Calculations on S3SnTl4 (P21/c) with r2SCAN+rVV10 yield an E_f of -0.43 eV atom⁻¹. Experimentally, MnTe (P63/mmc) has a formation enthalpy of -26.6 kcal/mol (298 K, calorimetry). Calculations on MnTe (P4/nmm) with r2SCAN+rVV10 yield an E_f of -0.57 eV atom⁻¹. With DFT-r2SCAN, we obtain for Mn8SiV7 (Pm-3m) a B_0 of 99 GPa. With r2SCAN+rVV10, we obtain for Te2S5 (P-1) an E_f of 0.09 eV atom⁻¹. With r2SCAN+rVV10, we obtain for 3R-CaGe2 (R-3m) a computed band gap E_g of 0.00 eV. With DFT-r2SCAN, we obtain for CGa3 (C2) a mean atomic volume of 16.8 Å³ per atom. With r2SCAN+rVV10, we obtain for Al4As2Se3 (C2) a magnetic moment of 0.00 μB/atom. With r2SCAN+rVV10, we obtain for Se6V5 (P-31m) a magnetic moment of 0.00 μB/atom. With DFT-r2SCAN, we obtain for Mg3N3Sc (P63/mcm) an E_f of -0.98 eV atom⁻¹. Calculations on ScInSe3 (P-3m1) with r2SCAN+rVV10 yield a magnetic moment of 0.00 μB/atom. Calculations on HfGe3 (Pmma) with PET-MAD, harmonic, on a structure that the potential relaxed and DFT didn't yield a MLIP-predicted lowest ω_opt(Γ) (< 0 if imaginary) of -24 cm⁻¹, a ML-potential frequency of the top Gamma-point phonon excluding the LO shift of 318 cm⁻¹, a lowest vibrational wavenumber among modes that double the unit cell (machine-learned force field, negative when imaginary) of -24 cm⁻¹, a most negative phonon frequency (MLIP, 0 if no imaginary modes) of -24 cm⁻¹ and a phonon ω_max (MLIP) of 318 cm⁻¹. With DFT-r2SCAN, we obtain for ZrMo2O5 (C2/m) (remark: the magnetic order is undecided) a maximum atomic magnetic moment μ_max of 0.42 μB, a J_s of 0.07 T, an absolute value of the spin polarization at E_F of 61 % and an energy of the lowest non-ferromagnetic order relative to the ferromagnetic state of -1 meV per magnetic atom.